compound, symmetry, system, method, result
TaWMo2S8, Cm, -1.2% biaxial strain in the (100) plane, r²SCAN+D3(BJ), longest distance from Ta to its first shell of neighbours 2.434 Å; strain normal to the (100) plane 0.398 %
TaNbRu2Cu4, Pmm2, +2% uniaxial strain along [001], DFT-r2SCAN, longest distance from Ta to its first shell of neighbours 2.757 Å; mean transverse strain -0.732 %
monoclinic In2TaNbO8, "P2, monoclinic", "(010) biaxial strain, ε = -2.4%", DFT-PBEsol, longest distance from Ta to its first shell of neighbours 2.115 Å; strain normal to the (010) plane 2.692 %
Ta5Rh, Cmmm, +2% uniaxial strain along [100], DFT-r2SCAN, longest distance from Ta to its first shell of neighbours 3.342 Å; mean transverse strain -0.751 %
orthorhombic Ta3ReS6Se2, "Imm2, orthorhombic", -, r²SCAN+D3(BJ), longest distance from Ta to its first shell of neighbours 2.571 Å
monoclinic Ta2PdS6, "C2/m, monoclinic", "(001) biaxial strain, ε = -1.5%", r²SCAN+D3(BJ), longest distance from Ta to its first shell of neighbours 2.608 Å; strain normal to the (001) plane 0.402 %
orthorhombic TaV2, "Cmmm, orthorhombic", -0.8% [100] uniaxial strain, DFT-r2SCAN, longest distance from Ta to its first shell of neighbours 3.121 Å; mean transverse strain 0.307 %
orthorhombic TaPtTe5, "Cmcm, orthorhombic", "(010) biaxial strain, ε = -1.5%", r²SCAN+D3(BJ), longest distance from Ta to its first shell of neighbours 2.933 Å; strain normal to the (010) plane 0.868 %
orthorhombic LaTaO4, "Cmc21, orthorhombic", +1.5% [100] uniaxial strain, DFT-r2SCAN, longest distance from Ta to its first shell of neighbours 2.076 Å; mean transverse strain -0.493 %
TaSe5, Cmcm, -, r²SCAN+D3(BJ), longest distance from Ta to its first shell of neighbours 2.673 Å
monoclinic TaAs2, "C2/m, monoclinic", "(001) biaxial strain, ε = +1%", DFT-r2SCAN, longest distance from Ta to its first shell of neighbours 3.456 Å; strain normal to the (001) plane -0.549 %
orthorhombic Ta3Mo5, "Imm2, orthorhombic", -, DFT-r2SCAN, longest distance from Ta to its first shell of neighbours 3.241 Å